[ωB97M-V//ωB97X-D3(BJ)] silyl-transfer reaction RuOF4 + Si2H6 → RuO(SiH3)F3 + SiH3F in the gas phase (remark: not checked against measurements; a species has a lower, rearranged form): molar reaction enthalpy ΔrH at T = 298 K = -245.6 kJ mol⁻¹, ΔG of reaction at 100 °C and 1 bar = -251.9 kJ mol⁻¹, ΔG of reaction at 200 °C and 1 bar = -253.3 kJ mol⁻¹, ΔG of reaction at 300 °C and 1 bar = -254.6 kJ mol⁻¹, ΔG of reaction at 400 °C and 1 bar = -255.8 kJ mol⁻¹
[one-shot HSE06 on r²SCAN+rVV10 orbitals and geometries] free-standing (101) slab of polar orthorhombic (Pca21) HfO2 with 8 cation layers, polar axis ∥ c, surface O-to-F exchange (2 F per O) at a coverage of 2 exchanged O per 36 Å² on each face (remark: not checked against measurements; it may have no barrier to the lower form; only metastable; the k-mesh can miss a band edge): electron affinity χ of the positively poled surface, referenced to the bulk conduction band minimum = 2.98 eV, bulk-based EA of the negatively polarized surface = 4.62 eV
[r²SCAN-D4//ωB97X-D3(BJ)] gas-phase ligand-exchange reaction MoF6 + SiCl4 → MoClF5 + SiCl3F (remark: not checked against measurements): molar reaction enthalpy ΔrH at T = 298 K = -25.2 kJ mol⁻¹
[HSE06 ΔSCF on r²SCAN+rVV10 geometries] pristine β-Si3N4(0001), Al atom (bonded to 3 N of the surface) of reacted AlCl3 (split into Al (on N) and 3 × Cl (on Si)), areal coverage of 0.67 per square nanometer (remark: its lab check passed, but had no case like this; the surface is metastable, as it has a lower form; its calibration, in a metal, may not carry over; other products may be lower): BE(Al 2p3/2) relative to E_vac of the surface prior to adsorption (single-line experimental calibration) = 80.69 eV
[PBEsol on r²SCAN+rVV10 geometries] perovskite KNbO3, (001) film at -2% biaxial strain, space group P4mm, pseudocubic axes a ≤ b (remark: not checked against measurements): mean Z*aa(K) = 1.15 e, average Born effective charge of K along the b axis = 1.15 e, Born effective charge along c averaged over all K ions = 1.20 e, mean Z*aa(Nb) = 8.97 e, average Born effective charge of Nb along the b axis = 8.97 e, Born effective charge along c averaged over all Nb ions = 6.38 e
[r2SCAN meta-GGA] low-density non-crystalline InGaZnO4 (mass density 4.75 g/cm³), O atom (bonded to 1 In and 2 Ga; 3.31 Å from the defect) at interstitial H (charge +1; as a hydroxyl; nearest metals Ga at 2.6 Å, In at 2.8 Å, Ga at 2.9 Å, Zn at 3.0 Å and Zn at 3.4 Å) (remark: not checked against measurements; a learned potential made the glass; without the cell's charged background, about 0.2 eV higher per unit of positive charge; with the core hole its sign may differ): O 1s binding energy shift without final-state effects, relative to the O average in the defect-free film = 0.57 eV, ΔEB(O 1s, initial state) with respect to the same site in the defect-free cell = 0.24 eV
[r²SCAN+rVV10//rev-vdW-DF2] reaction CCHCHCHC* → CHCHCHC* + C* on Si-terminated ZrSi2(021) (axes c < a < b) (remark: not checked against measurements): energy change of the surface reaction, each species adsorbed on its own = -0.61 eV
[RPBE//rev-vdW-DF2] surface reaction H2(ad) → 2 H(ad) on Ir(111) with coadsorbed CH2CHCH2 (1.9 nm⁻²), cell cross-section 1.03 nm^2 (remark: the saddle is mainly another motion than the bond's breaking; the clean surface's value is doubtful): ETS(covered) − ETS(clean), both relative to the gas phase = 0.11 eV